DFT results

Calculations on one Ru atom on free-standing monolayer 1H-MoS2 with two S vacancies, one in each face and as close as they can be, at 4% biaxial tension with HSE06+rVV10 on r2SCAN+rVV10 geometries (remark: the same calculation in r2SCAN+rVV10 missed its lab check) yield a binding energy (at its deepest site, against the free atom, positive if bound) of 5.51 eV, an energy relative to the free atom (at the transition state for passing through) of -4.81 eV, an energy relative to an adatom on the pristine sheet (at its deepest site) of -2.75 eV and an energy relative to an adatom on the pristine sheet (at the transition state for passing through) of -2.04 eV.